## InGaZnO4 (amorphous, low density, 5.53 g/cm³), O atom (bonded to 1 Ga and 2 Zn; 2.49 Å from the defect) at an O vacancy holding two H (charge 0; as two H on metals; the missing O was bonded to 2 In and 2 Zn; nearest metals In at 2.0 Å, Zn at 2.2 Å, In at 2.3 Å, Zn at 2.5 Å and Zn at 3.5 Å)
r2SCAN results
remark: not checked against measurements; a learned potential made the glass; with the core hole its sign may differ
initial-state O 1s core-level shift (CLS) from the mean O binding energy in the defect-free film: -0.08 eV
O 1s binding energy shift in the initial-state approximation, relative to the same atom without the defect: 0.26 eV